Calculated properties

A neutral Pd antisite on the Hf site in SnPd9Hf2 [P4/mmm] (24-atom cell, from the pure elements) was studied in DFT-PBEsol, where its energy of formation equals 3.73 eV.

Within hybrid DFT (HSE06), a neutral missing Sb atom (next to 2 B) in InB4Sb5 [Cm] (30-atom cell, from the pure elements) (remark: doubtful: it includes the strain energy of another functional's geometry) is found to have an energy of formation of 0.63 eV.

The neutral H interstitial in Al3BN2P2 [P3m1] (32-atom cell, from the pure elements) was studied in hybrid DFT (HSE06) (remark: doubtful: it includes the strain energy of another functional's geometry), where its energy of formation equals 0.88 eV.

A neutral Ta vacancy (8-fold site) in MgTiTa2O8 [C2] (48-atom cell, from the pure elements) was studied in DFT (LDA) (remark: doubtful: it includes the strain energy of another functional's geometry), where its energy of formation equals 17.97 eV.

Within DFT-PBEsol, a neutral Si antisite on the Mn site (site 1 of 2) in AuMn4SiC2 [P-6m2] (32-atom cell, from the pure elements) is found to have an energy of formation of 2.55 eV.

A neutral missing Ti atom in TiZrSi2Se2 [P4mm] (48-atom cell, from the pure elements) was studied in TM (remark: doubtful: it includes the strain energy of another functional's geometry), where its energy of formation equals 4.06 eV.

A neutral Te interstitial in V2Te3 [R-3c] (30-atom cell, Te-rich) was studied in DFT-PBEsol, where its energy of formation equals 2.74 eV.

Within PET-OMAD-S+D3(BJ) (machine-learned potential), a neutral missing P atom (next to 4 Nb and 2 Ta) in NbTaAsP [Pc] (32-atom cell, from the pure elements) is found to have an energy of formation of 5.05 eV.

A neutral La vacancy (site 2 of 2) in La2AgIn3 [P3m1] (36-atom cell, from the pure elements) was studied in rev-vdW-DF2 (remark: doubtful: it includes the strain energy of another functional's geometry), where its energy of formation equals 2.75 eV.

Within SCAN, a neutral Y interstitial in MgY2S3 [P-3m1] (24-atom cell, from the pure elements) (remark: doubtful: it includes the strain energy of another functional's geometry) is found to have an energy of formation of 4.65 eV.

Within MACE-MPA-0 (machine-learned potential), a neutral missing Ca atom in BiCa2O4 [Fd-3m] (56-atom cell, from the pure elements) is found to have an energy of formation of 7.19 eV.

A neutral In antisite on the Cr site in InPd6Cr [P4/mmm] (32-atom cell, from the pure elements) was studied in DFT-PBEsol, where its energy of formation equals -1.41 eV.

Within DFT-PBEsol, a neutral missing Al atom (site 1 of 3) in Al3GaIn4P8 [Pm] (32-atom cell, from the pure elements) (remark: doubtful) is found to have an energy of formation of 4.60 eV.

Within SOGGA11, a neutral Al antisite on the Cu site (site 3 of 3) in AlZn3Cu4Ca2 [P-4m2] (30-atom cell, from the pure elements) (remark: doubtful: it includes the strain energy of another functional's geometry) is found to have an energy of formation of 0.23 eV.

Within r2SCAN+rVV10, a neutral missing Bi atom (site 2 of 3) in TiFe3Bi3PbO12 [P1] (40-atom cell, from the pure elements) (remark: not the ground state) is found to have an energy of formation of 4.57 eV.

Within DFT (LDA), a neutral missing Ga atom (site 1 of 8) in Ga40Mo8Ge [R-3] (49-atom cell, from the pure elements) (remark: doubtful: it includes the strain energy of another functional's geometry) is found to have an energy of formation of 1.02 eV.

A neutral N vacancy (site 4 of 5) in Ga8N7P [Cm] (32-atom cell, from the pure elements) was studied in r2SCAN+rVV10, where its energy of formation equals 3.25 eV.

Within PET-OMat-S (machine-learned potential), a neutral missing Zn atom (site 1 of 2) in BiZn3Pd12 [P4/mmm] (32-atom cell, from the pure elements) is found to have an energy of formation of 2.33 eV.

The neutral H interstitial in Nb2PdS6 [C2/m] (27-atom cell, from the pure elements) was studied in rVV10, where its energy of formation equals 0.06 eV.

A neutral missing Sc atom (site 2 of 2) in Sc4GeC2Bi [P-6m2] (32-atom cell, from the pure elements) was studied in PET-OMAD-S (machine-learned potential), where its energy of formation equals 5.20 eV.

Within r2SCAN+rVV10, a neutral Ni interstitial in AgNi2Te3 [P-3m1] (36-atom cell, from the pure elements) is found to have an energy of formation of 0.15 eV.

A neutral S vacancy (next to 5 Pb and 1 Sn) in Pb3SnS4 [P21/m] (32-atom cell, from the pure elements) was studied in DFT (r2SCAN), where its energy of formation equals 2.30 eV.

A neutral missing Ca atom (16-fold site) in AlCu2Ni6Ca3 [C2/m] (36-atom cell, from the pure elements) was studied in BEEF-vdW (remark: doubtful: it includes the strain energy of another functional's geometry), where its energy of formation equals 1.75 eV.

Within PET-OMat-S (machine-learned potential), a neutral missing Nb atom in Cu4Nb4TaSi4 [I4/m] (26-atom cell, from the pure elements) is found to have an energy of formation of 3.31 eV.